First-principles data

Task: estimate the transition-state theory on rev-vdW-DF2//r2SCAN+rVV10 result for the etch step (*O)Si(OH)3 + H2O(g) + H2O(g) → *OH + H2O(g) + Si(OH)4(g) (H2O breaking the last Si-O back bond, with a second H2O as the proton's relay; once the site has reacted with 1 H2O) on amorphous SiO2 slab with an areal density of 4.1 OH per nm² (four-coordinate silicon site, initial bond distances to oxygen 1.61, 1.62, 1.63 and 1.64 Å, 1.45 nm² cell) (remark: r2SCAN+rVV10 missed its lab check on barriers; a higher saddle may lie on the way; one patch of a glass that a learned potential made; one site of one small amorphous model; the products lie above the transition state; the surface is metastable, as it has a lower form).
Answer: common logarithm of the elementary-step rate constant in s⁻¹ at 25 °C, referenced to the adsorbed state -17.0, common logarithm of the elementary-step rate constant in s⁻¹ at 250 °C, referenced to the adsorbed state -4.9 and common logarithm of the elementary-step rate constant in s⁻¹ at 600 °C, referenced to the adsorbed state 1.5